Simulation summary

crystal & symmetry & case & theory & remark & result & observed \\
\hline
Mg$_3$Y$_3$CuZn$_2$ intermetallic & No. 189 & (10-10) surface, d$_{slab}$ = 12.8 Å & AM05 & - & density of states within about 0.2 eV of the Fermi level 1.071 states/eV per atom & - \\
PdIn$_2$ intermetallic & No. 70 & (0 1 0) surface, d$_{slab}$ = 9.8 Å & WC & - & density of states within about 0.2 eV of the Fermi level 0.373 states/eV per atom & - \\
Fe$_2$CoPd$_3$ intermetallic & No. 123 & (1 1 0) surface, d$_{slab}$ = 5.6 Å & HSE12s & doubtful: the cells may be in different spin or electronic states, so their differences needn't come from the stated change & density of states within about 0.2 eV of the Fermi level 0.225 states/eV per atom; spin polarisation near the Fermi level -1.06 %; largest spin moment on one atom 3.690 μB & - \\
zirconium nickel silicide (ZrNiSi) & No. 44 & (1 0 0) surface, d$_{slab}$ = 9.8 Å & LDA & - & density of states within about 0.2 eV of the Fermi level 0.743 states/eV per atom & - \\
RuAgCu$_2$ intermetallic & - & (11-20) slab, ≈8 Å thick, Ag → Rh substitution at the outermost Ag sites & HSE06 & - & density of states within about 0.2 eV of the Fermi level 0.486 states/eV per atom & - \\
TiAuAl & P-6m2 & (11-20) surface, 10.9 Å film & HSE06 & - & density of states within about 0.2 eV of the Fermi level 0.535 states/eV per atom & - \\
MgZr$_2$Ir$_3$ intermetallic & No. 123 & - & r²SCAN+SOC & - & density of states within about 0.2 eV of the Fermi level 0.487 states/eV per atom & - \\
Ca$_2$LaZn$_2$Ga$_2$ intermetallic & No. 166 & (11-20) surface, d$_{slab}$ = 6.6 Å & r²SCAN & - & density of states within about 0.2 eV of the Fermi level 0.833 states/eV per atom & - \\
USbSe & No. 129 & - & r²SCAN & - & density of states within about 0.2 eV of the Fermi level 0.635 states/eV per atom; spin polarisation near the Fermi level 73.21 %; largest spin moment on one atom 2.596 μB & ordered moment = 1.5 μB (ZrSiS type, for U) \\
gold tin antimonide (AuSn$_4$Sb$_2$) & No. 12 & - & PBEsol & - & density of states within about 0.2 eV of the Fermi level 0.437 states/eV per atom & - \\
Zn$_3$In intermetallic & No. 63 & - & PBEsol & - & density of states within about 0.2 eV of the Fermi level 0.297 states/eV per atom & - \\
Cu2I3 & Cc & - & HSE06 & - & density of states within about 0.2 eV of the Fermi level 0.664 states/eV per atom & - \\